First-principles data

1. Zr5Sc3 (Cmmm, #65): DFT-r2SCAN cell volume per atom 23.6 Å^3/atom
2. TlLiRbSe2 (C2/m, #12): r²SCAN+rVV10 mean atoms-in-molecules (AIM) charge on Rb 0.81 e, mean atoms-in-molecules (AIM) charge on Li 0.89 e, mean atoms-in-molecules (AIM) charge on Tl 0.49 e, mean atoms-in-molecules (AIM) charge on Se -1.10 e
3. Ga4Pt3IrCa2 (P-4m2, #115): DFT-r2SCAN mean atoms-in-molecules (AIM) charge on Ca 1.47 e, mean atoms-in-molecules (AIM) charge on Ir -0.96 e, mean atoms-in-molecules (AIM) charge on Pt -1.34 e, mean atoms-in-molecules (AIM) charge on Ga 0.51 e
4. La2Sc2Pt2O (I4/mmm): DFT-r2SCAN mean atoms-in-molecules (AIM) charge on La 1.38 e, mean atoms-in-molecules (AIM) charge on Sc 1.64 e, mean atoms-in-molecules (AIM) charge on Pt -2.28 e, mean atoms-in-molecules (AIM) charge on O -1.48 e
5. Ag6La5Ba (Cmmm, #65): DFT-r2SCAN PDOS(EF) of barium 5d orbitals per eV per atom of Ba 0.76, PDOS(EF) of lanthanum 5d orbitals per eV per atom of La 1.08, PDOS(EF) of lanthanum 4f orbitals per eV per atom of La 0.13, PDOS(EF) of silver 4d orbitals per eV per atom of Ag 0.064
6. ZrFeSr2O6 (Fm-3m, #225): r²SCAN+U mean atoms-in-molecules (AIM) charge on Sr 1.64 e, mean atoms-in-molecules (AIM) charge on Fe 2.00 e, mean atoms-in-molecules (AIM) charge on Zr 2.58 e, mean atoms-in-molecules (AIM) charge on O -1.31 e
7. CrSr6N5 (P63/mcm, #193): DFT-r2SCAN m*_DOS (electrons) 1.5 m₀, effective DOS Nc (T = 300 K) 4.6e+19 per cm³, energy difference from the first conduction band to the next with the same spin 0.19 eV, valence-band hole effective mass 37 m₀, hole density-of-states effective mass 14 m₀, effective density of states in the valence band at room temperature 1.4e+21 per cm³
8. Ba7PtAg4 (Cm): DFT-r2SCAN number of electrons in occupied 5p states per Ba atom 6.0, band center ε_5p − EF of occupied Ba states -14.45 eV, number of electrons in occupied 5d states per Pt atom 9.5, band center ε_5d − EF of occupied Pt states -2.97 eV, number of electrons in occupied 4d states per Ag atom 9.9, band center ε_4d − EF of occupied Ag states -5.00 eV
9. Sc2SiS (R-3m, #166): DFT-r2SCAN K0 85 GPa
10. Ru(HF2)F3 (C2/c): r²SCAN+rVV10 convex hull distance ΔE_hull 17 meV per atom, cohesive energy (E_coh) 3.78 eV per atom, density 3.99 g cm⁻³
11. Pt8Ba2Ge (Amm2, #38): DFT-r2SCAN reflectivity (450 nm) 54 %, reflectivity (550 nm) 57 %, reflectivity (633 nm) 59 %, reflectivity (650 nm) 59 %
12. Ga8Cu4Yb (I4/mmm, #139): DFT-r2SCAN average volume of ytterbium atoms by Bader partitioning 15.8 Å³, average volume of copper atoms by Bader partitioning 13.4 Å³, average volume of gallium atoms by Bader partitioning 16.0 Å³